DFT results

Compound & Space group & System & Theory & Ionization energy [eV] \\
\hline
MnS2 & P-1 & sheet, 2 layers & LDA+U & 5.9 \\